{"formula": "pristine am-InGaZnO4 surface", "case": "surface Zn atom (bonded to 3 O, and to Cl of the adsorbate; 1.7 Å below the adsorbate-free surface's top heavy atom) beside reacted Si2Cl6 (split into Cl5Si2 (on O and Zn) and Cl (on Ga)), at a coverage of 0.86/nm²", "xc": "HSE06 ΔSCF on r²SCAN+rVV10 geometries", "remark": "its lab check passed, but had no case like this; one small patch, and a learned potential made the glass; other products may be lower", "binding energy offset of the zinc 2p3/2 photoemission peak from the substrate's own peak [eV]": 0.52}
{"formula": "hydroxylated (0001) slab of wurtzite ZnO (bridging OH: 5.6 nm⁻²)", "case": "Zn atom (in HOZn; bonded to O, and to 2 O of the surface) of the adsorbed product of the step O-ZnEt* + H2O → O-Zn(OH)* + C2H6 (earlier: ZnEt2 binds at O-H and loses Et as C2H6), at a coverage of 0.92/nm²", "xc": "PBEsol ΔSCF on r²SCAN+rVV10 geometries", "remark": "not checked against measurements; the slab has an unscreened polarization field; the product may have lower forms", "core-level Zn 2p3/2 binding-energy shift (relative to Zn bonded to 2 C in gaseous ZnEt2) [eV]": -3.38}